Simulation summary

CsLiAu2S2 (Cmme) by DFT-PBEsol => V/N 24.8 Å³/atom
rock salt LaP by the RPA on formation and cohesion (on PBEsol's orbitals) => formation energy in the random phase approximation -1.68 eV/atom; vs observed: formation enthalpy = -72.2 kcal/mol (NaCl type)